Calculated properties

formula & case & theory & remark & shift of the vacuum level by the adsorbate (relative to the adsorbate-free surface) [eV] \\
\hline
(NH$_2$ + H)/Si(100)-(2×1) (one pair per dimer, all NH$_2$ on one side of the row) & reacted acetylacetone (enol) (inserted into a surface Si-Si bond), coverage 0.85 per nm² & r2SCAN on r2SCAN+rVV10 geometries & other products may be lower & 0.01 \\
bare (0001) surface of α-Al$_2$O$_3$ & intact adsorbed SiH2(NEt2)2, coverage 0.73 per nm² & r2SCAN on r2SCAN+rVV10 geometries & partly dissociated, with a bond stretched by over 18% & -0.45 \\
amorphous SiO$_2$ with 4.1 OH groups/nm² & adsorbed product of the step O-H* + Si2H6 → O-SiH3* + SiH4, coverage 0.69 per nm² & r2SCAN on r2SCAN+rVV10 geometries & one small patch, and a learned potential made the glass; the surface is metastable, as it has a lower form; the product may have lower forms & 0.06 \\
β-Si3N4(10-10) with 4.5 NH2 and 4.5 NH per nm² & intact adsorbed HfCl4, coverage 0.76 per nm² & r2SCAN on r2SCAN+rVV10 geometries & - & 1.78 \\